Computed values

PBEsol predicts that the band of the symmetric Ru-N stretch of N bonded to two C and two Ru (mixed with the motion of the slab's own bonds; one mode per cell) at the reacting site before the step NMe2* + H* → HNMe2 (earlier: HNMe2 dissociates at a bond to H) on bare Ru(0001) (1.0 nm² cell) (remark: not checked against measurements) has an infrared intensity per cell for polarization perpendicular to the surface of 1.5 km/mol.

PBEsol predicts that the band of the O-H stretch of hydrogen-bonded OH bonded to two Al (the higher in wavenumber of 2 such; one mode per cell) at the reacting site after the step O-H* + O-HfCl3* → (O)2HfCl2* + HCl (earlier: HfCl4 binds at O-H and loses Cl as HCl) on OH-terminated α-Al2O3(0001) with 15.3 bridging OH nm⁻² (1.4 nm² cell) (remark: not checked against measurements; the product may have lower forms) has an infrared intensity per cell for polarization perpendicular to the surface of 0.3 km/mol.

PBEsol predicts that the band of the symmetric C-H stretch of CH3 bonded to O (3 modes per cell) at the reacting site before the step O-Hf(OMe)3* + H2O → O-Hf(OH)(OMe)2* + MeOH (earlier: Hf(OMe)4 monomer binds at O-H and loses OMe as MeOH) on hydroxylated α-cristobalite SiO2(101) (single silanols, 4.9 OH/nm²) (1.6 nm² cell) (remark: not checked against measurements) has an infrared intensity per cell for polarization perpendicular to the surface of 92 km/mol.

rev-vdW-DF2 gives the band of the O-H stretch of OH bonded to Si (5 modes per cell) at the reacting site before the step O-H* + SiMe3(NMe2) → O-SiMe3* + HNMe2 on Si(111), with one OH on each top Si atom (1.2 nm² cell) (remark: not checked against measurements; an idealized termination) an infrared intensity per cell for polarization perpendicular to the surface of 68 km/mol.

r²SCAN+rVV10 gives the band of the bend of NH bonded to Hf and Si (mixed with the motion of the slab's own bonds; one mode per cell) at the reacting site before the step N-Hf(NH2)(NMe2)2* + NH3 → N-Hf(NH2)2(NMe2)* + HNMe2 (earlier: Hf(NMe2)4 binds at N-H and loses NMe2 as HNMe2, then NH3 replaces the grafted group's NMe2 with NH2, releasing HNMe2) on β-Si3N4(0001) with 6.0 NH2 and 6.0 NH per nm² (1.5 nm² cell) (remark: not checked against measurements) an infrared intensity per cell for polarization perpendicular to the surface of 150 km/mol.

PBEsol predicts that the band of the antisymmetric deformation of CH3 bonded to Al (4 modes per cell) at the reacting site before the step O-H* + O-AlMe2* → (O)2AlMe* + CH4 (earlier: AlMe3 monomer binds at O-H and loses Me as CH4) on amorphous InGaZnO4 with a surface OH density of 6.9 nm⁻² (1.2 nm² cell) (remark: not checked against measurements; one small patch, and a learned potential made the glass) has an infrared intensity per cell for polarization perpendicular to the surface of 3.4 km/mol.

rev-vdW-DF2 gives the band of the skeletal bend at Mo bonded to Cl and three O (one mode per cell) at the reacting site after the step O-H* + MoO2Cl2 → O-MoO2Cl* + HCl on Si0.5Ge0.5(100), with OH on each dimer's Si and H on its Ge, on alternate sides of the row (1.2 nm² cell) (remark: not checked against measurements; one random arrangement of the alloy; the product may have lower forms) an infrared intensity per cell for polarization perpendicular to the surface of 0.0 km/mol.

PBEsol gives the band of the torsion of OH bonded to Hf (mixed with the motion of the slab's own bonds; one mode per cell) at the reacting site before the step O-H* + TaCl5 → O-TaCl4* + HCl on hydroxylated monoclinic HfO2(-111), with 2.3 terminal OH and 2.3 bridging OH per nm² (1.3 nm² cell) (remark: not checked against measurements; less sure, as it couples to atoms that were held; rough, from few k-points) an IR intensity per cell summed over both in-plane directions of 200 km/mol.